Simulation summary

| Compound | Symmetry | Case | Method | Remark | Result | lab value |
|---|---|---|---|---|---|---|
| Ba2CaReO6 | Fm-3m | Rb substituting for Ba, 1 in 8 | r²SCAN | - | lattice constant a 8.370 Å; mean distance from the doped site to its 12 nearest neighbours 3.028 Å; change in volume per atom 0.092 % | - |
| rutile SnO₂ | - | calcium-for-tin substitution, substitution level 1/8 | r²SCAN | - | lattice constant a 4.819 Å; lattice constant c 3.254 Å; mean distance from the doped site to its 6 nearest neighbours 2.249 Å; change in volume per atom 3.713 % | - |
| Cu₂Cr₃TaS₈ (copper chromium tantalum sulfide) | P2/m | - | HISS | not the ground state | largest spin moment on one atom 2.924 μB | - |
| Ga₅PAs₃Sb | Imm2 | - | SevenNet-0 (machine-learned potential) | - | bulk modulus 57 GPa | - |
| ordered CdI₀.₂₅Br₁.₇₅ | Pm | - | HSE06+D3 | - | density 5.069 g/cm³; mean distance to the nearest neighbour 2.808 Å; lattice constant a 7.010 Å; lattice constant b 4.061 Å; lattice constant c 13.28 Å; β of the conventional cell 100.1 ° | - |
| Mo₂CoB₂ (molybdenum cobalt boride) | Immm | (100) slab, film 7.9 angstroms in thickness | GGA-PBEsol | doubtful: the cells may differ in a second way, such as a distortion that only some of them made, so their differences needn't come from the stated change | density of states within about 0.2 eV of the Fermi level 0.693 states/eV per atom | - |
| AuSn5P4 | I4/mmm | (110) surface, 11.1 Å film | HISS | doubtful: it includes the strain energy of another functional's geometry | surface energy 0.40 J/m² | - |
| Hf₂TaMoSi₂ (hafnium tantalum molybdenum silicide) | Pmc2₁ | niobium-for-tantalum substitution, substitution level 1/4 | GGA-PBEsol | - | substitution energy -0.03 eV | - |
| Mg2SiO4 | Fd-3m | Cd substituting for Si, 25% Cd | DD-r2SCANH | - | net spin moment of the cell 2 μB; largest spin moment on one atom 0.431 μB | - |
| 2H-SiC | P63mc | Au substituting for Si, 6.25% Au | GGA-PBEsol | doubtful: the moment doesn't fit the electron count, so bands are partly filled on this k-mesh | computed widest gap near the Fermi level 1.461 eV; computed gap between filled and empty levels 0.000 eV | undoped SiC (2H, P63mc): band gap 3.3 eV (298 K, indirect, approximate) |
| YAuSi | P63mc | - | r²SCAN | - | density of states within about 0.2 eV of the Fermi level 0.390 states/eV per atom | - |
| AgCu₂GaS₄ (silver copper gallium sulfide) | I4̄2m | - | SOGGA11 | - | density of states within about 0.4 eV of the Fermi level 0.625 states/eV per atom | - |
| BaCdOS | P6₃mc | - | SevenNet-0 (machine-learned potential) | - | shear modulus (Hill average) 17.88 GPa; Young's modulus (Hill average) 48.13 GPa; elastic constant C11 77.18 GPa; elastic constant C12 42.97 GPa; elastic constant C13 41.07 GPa; elastic constant C33 66.33 GPa | - |
| Sr₂CaPd₄In₃ intermetallic | C222 | yttrium-for-strontium substitution, substitution level 1/6 | r²SCAN | - | lattice constant a 6.634 Å; lattice constant b 6.691 Å; lattice constant c 10.93 Å; mean distance from the doped site to its 17 nearest neighbours 3.573 Å; change in volume per atom -0.940 % | - |
| Mo₂Ru₃Co₃ intermetallic | P6̄m2 | chromium-for-molybdenum substitution (site 2 of 2), substitution level 1/6 | r²SCAN | - | lattice constant a 5.290 Å; lattice constant c 4.149 Å; mean distance from the doped site to its 12 nearest neighbours 2.599 Å; change in volume per atom -1.228 % | - |
| Ca₄Al₃Si (calcium aluminum silicide) | Pmm2 | neutral antisite aluminum on the silicon sublattice, 32-atom cell, μ_i = μ_i(pure element) | r²SCAN | - | defect formation energy 0.86 eV | - |
| Ge5Si3C6 | P1 | neutral Ge interstitial, 28-atom cell, from the pure elements | r2SCAN+D3(BJ)-ATM | - | defect formation energy 4.74 eV | - |
| Zr₃TaSi₂ (zirconium tantalum silicide) | Fmm2 | (110) slab, film 9.0 angstroms in thickness | GGA-PBEsol | - | density of states within about 0.2 eV of the Fermi level 0.798 states/eV per atom | - |
| Sr₃Au₂Ga₄ intermetallic | C2/m | (010) slab, film 9.0 angstroms in thickness | r²SCAN | - | density of states within about 0.2 eV of the Fermi level 0.614 states/eV per atom | - |
| Ga₄NP₂As | Pm | sulfur-for-nitrogen substitution, substitution level 1/4 | GGA-PBEsol | - | substitution energy -0.98 eV | - |
| Cd3Zn4S7 | Cm | neutral Zn vacancy (site 2 of 4), 28-atom cell, from the pure elements | r²SCAN | - | defect formation energy 4.60 eV | - |
| Mg₃Gd intermetallic | Fm3̄m | yttrium-for-gadolinium substitution, substitution level 1/8 | r²SCAN | not the ground state | substitution energy -0.18 eV | - |
| K2Li2ThS4 | C2/m | P substituting for S (next to 1 Li), 1 in 16 | r²SCAN | - | net spin moment of the cell 1 μB; largest spin moment on one atom 0.505 μB | - |
| ZrCuSn | Pnma | (010) surface, 8.6 Å film | OFR2 | - | computed band gap 0.00 eV | - |